Computed values

compound	space group	theory	ε_s
K8Sb4Sn	Fd-3m, cubic	r2SCAN and r2SCAN+rVV10	8.8
B4S7Sn	Pmn21, orthorhombic	r²SCAN	12.7
beta-nickel oxalate	-	r2SCAN+U and HSE06	5.9
Sr2MnN3	P-1	r2SCAN and HSE06	18.7